YFe2SiP (space group I4mm), iron-site platinum, 1 in 10 by LAK (remark: doubtful: it includes the strain energy of another functional's geometry) -> ΔE_sub -1.74 eV
Cd3Hg2SeTe4 (space group R3m), tellurium-site arsenic (next to 1 Cd and 3 Hg), 1 in 16 by GGA-PBEsol (remark: doubtful: it includes the strain energy of another functional's geometry) -> ΔE_sub 0.92 eV
RbK2Ag3Sb2 (space group R-3m), silver-site gold, 1 in 12 by PBEsol+D3(BJ) (remark: doubtful: it includes the strain energy of another functional's geometry) -> ΔE_sub -0.29 eV
MnRh2Ga (space group Fm-3m), Cu substituting for Mn, 1 in 8 by MACE-MPA-0 (machine-learned potential) -> ΔE_sub 0.53 eV
double perovskite MgLa2GeO6, germanium-site indium, 1 in 4 by r2SCAN+D3(BJ)-ATM -> ΔE_sub 3.65 eV
half-Heusler TiPtGe (space group F-43m), titanium-site sodium, 1 in 8 by HSE06 hybrid DFT (remark: doubtful: it includes the strain energy of another functional's geometry) -> ΔE_sub 3.94 eV
Sr4Zn (space group I4/mmm), zinc-site copper, 1 in 5 by HSE06 hybrid DFT -> ΔE_sub 0.45 eV
RhSi2 (space group C2/m), rhodium-site gold (site 2 of 2), 1 in 12 by MS-PBEl (remark: doubtful: it includes the strain energy of another functional's geometry) -> ΔE_sub 1.70 eV
Ti2RhC (space group R-3m), S substituting for C, 1 in 7 by r2SCAN meta-GGA -> ΔE_sub -0.05 eV
Rb2SiS3 (space group C2/m), Cs substituting for Rb (5-fold site), 1 in 12 by r2SCAN meta-GGA -> ΔE_sub -0.08 eV
Ba3NF3 (space group P21/m), nitrogen-site selenium, 1 in 4 by GGA-PBEsol -> ΔE_sub -1.45 eV
InGa3Te3Se (space group P3m1), selenium-site bismuth, 1 in 4 by HSE06+D3(BJ) (remark: doubtful: it includes the strain energy of another functional's geometry) -> ΔE_sub 2.31 eV
Pt3Ni3Ge2Si4 (space group Pmm2), silicon-site arsenic (site 3 of 4), 1 in 16 by PET-OMat-S (machine-learned potential) -> ΔE_sub 0.81 eV
Bi3SbSe3Te3 (space group Cm), bismuth-site arsenic (site 1 of 3), 1 in 12 by SevenNet-0+D3(BJ) (machine-learned potential) -> ΔE_sub 0.69 eV
CoNi5 (space group Cmmm), Pd substituting for Ni (site 2 of 3), 1 in 30 by r2SCAN meta-GGA -> ΔE_sub 0.26 eV
TiPtS4 (space group P-3m1), titanium-site indium, 1 in 4 by rev-vdW-DF2 -> ΔE_sub 3.46 eV
tetragonal lanthanum orthovanadate (space group I41/amd), vanadium-site antimony, 1 in 6 by r2SCAN+rVV10 (remark: doubtful: it includes the strain energy of another functional's geometry) -> ΔE_sub 4.91 eV
TaIrCoAl (space group P4mm), tantalum-site hafnium, 1 in 8 by r2SCAN meta-GGA -> ΔE_sub -0.21 eV
Sr2Hf3S8 (space group C2/m), sulfur-site fluorine (site 1 of 3), 1 in 16 by r2SCAN meta-GGA -> ΔE_sub -1.20 eV
IrPt2 (space group P-3m1), iridium-site iron, 1 in 9 by GGA-PBEsol -> ΔE_sub -0.69 eV
MgCu2SiSSe3 (space group Cm), sulfur-site tellurium, 1 in 4 by optB88-vdW (remark: doubtful: it includes the strain energy of another functional's geometry) -> ΔE_sub 1.65 eV
ZrNb2N3 (space group P-6m2), nitrogen-site sulfur (site 1 of 3), 1 in 24 by DFT-LDA (remark: doubtful: it includes the strain energy of another functional's geometry) -> ΔE_sub 3.31 eV
Fr2NaTlCl6 (space group Fm-3m), Hg substituting for Na, 1 in 4 by rev-vdW-DF2 (remark: doubtful: it includes the strain energy of another functional's geometry) -> ΔE_sub 2.86 eV
Mg4Ag5Bi (space group P4/mmm), bismuth-site antimony, 1 in 4 by DFT-LDA (remark: doubtful: it includes the strain energy of another functional's geometry) -> ΔE_sub 0.07 eV